Calculated properties

DFT (r2SCAN) run on Si-terminated fluorite NiSi2(111) / 4 atomic planes of bcc Ta(110) / Si-terminated fluorite NiSi2(111) junction, stacking sequence from the bottom, 5:8:5 surface-cell match, coherency strain at most 1.2%, relative azimuthal rotation of close-packed rows between neighbours 25° then 25°, untwinned leads of identical orientation (remark: an idealized interface) finished: net Q_Bader/A of the bottom NiSi2 = -4.1 e/nm², Q_Bader/A of the Ta = 8.2 e/nm², Bader net charge per unit area, upper NiSi2 = -4.1 e/nm²